Relaxed structures from a DFT study of the reaction TiCpCl3* → Ti(cyclo[CCHCHCHCH])Cl3* + H* on Al-terminated γ-TiAl(110) precovered with 6.6 H per nm²

They can include metastable forms and reference structures, such as a clean host or a free molecule. Learned potentials proposed many of the starting structures, and made any amorphous part.

A slab (Al48H9Ti36), relaxed in rev-vdW-DF2 with the first 48 atoms held:
93
Lattice="12.1905 0 0 -4.0635 11.2331 0 0 0 27.5" pbc="T T F"
Al 0 1.404 6
Al 4.064 1.404 6
Al 8.127 1.404 6
Al 0 4.212 6
Al 4.064 4.212 6
Al 8.127 4.212 6
Al 0 7.021 6
Al 4.064 7.021 6
Al 8.127 7.021 6
Al 0 9.829 6
Al 4.064 9.829 6
Al 8.127 9.829 6
Ti 2.032 0 7.404
Ti 6.095 0 7.404
Ti 10.159 0 7.404
Ti 2.032 2.808 7.404
Ti 6.095 2.808 7.404
Ti 10.159 2.808 7.404
Ti -2.032 5.617 7.404
Ti 2.032 5.617 7.404
Ti 6.095 5.617 7.404
Ti -2.032 8.425 7.404
Ti 2.032 8.425 7.404
Ti 6.095 8.425 7.404
Al 0 1.404 8.808
Al 4.064 1.404 8.808
Al 8.127 1.404 8.808
Al 0 4.212 8.808
Al 4.064 4.212 8.808
Al 8.127 4.212 8.808
Al 0 7.021 8.808
Al 4.064 7.021 8.808
Al 8.127 7.021 8.808
Al 0 9.829 8.808
Al 4.064 9.829 8.808
Al 8.127 9.829 8.808
Ti 2.032 0 10.212
Ti 6.095 0 10.212
Ti 10.159 0 10.212
Ti 2.032 2.808 10.212
Ti 6.095 2.808 10.212
Ti 10.159 2.808 10.212
Ti -2.032 5.617 10.212
Ti 2.032 5.617 10.212
Ti 6.095 5.617 10.212
Ti -2.032 8.425 10.212
Ti 2.032 8.425 10.212
Ti 6.095 8.425 10.212
Al -0.006 1.389 11.641
Al 4.075 1.405 11.596
Al 8.121 1.419 11.597
Al -0.007 4.187 11.63
Al 4.087 4.209 11.603
Al 8.11 4.248 11.616
Al 0.021 6.99 11.612
Al 4.039 7.016 11.6
Al 8.131 7.05 11.643
Al 0.029 9.823 11.6
Al 4.032 9.835 11.598
Al 8.129 9.825 11.652
Ti 6.097 0.046 13.029
Ti 6.116 2.829 13.038
Ti 2.07 5.527 13.041
Ti 2.025 8.394 13.014
Ti 10.065 0.004 13.076
Ti 2.092 2.762 13.051
Ti 10.083 2.815 13.077
Ti -2.021 5.623 13.083
Ti 6.046 5.696 13.056
Ti -1.899 8.419 13.097
Ti 5.968 8.459 13.078
Ti -1.939 11.209 13.072
Al -0.001 1.365 14.306
Al 4.121 1.415 14.347
H 6.093 1.433 14.309
Al 0.02 4.13 14.306
H 2.316 4.149 14.338
Al 8.112 7.115 14.3
Al 8.125 9.829 14.297
H 2.206 1.38 14.359
Al 8.065 1.435 14.357
H 9.957 1.41 14.368
Al 4.184 4.201 14.365
H 9.826 4.228 14.361
Al 7.976 4.297 14.368
Al 0.189 6.938 14.376
H -1.651 7.003 14.375
Al 3.893 7.006 14.379
H 5.736 7.063 14.361
H -1.614 9.827 14.372
Al 0.213 9.827 14.386
Al 3.854 9.843 14.383
H 5.684 9.85 14.365
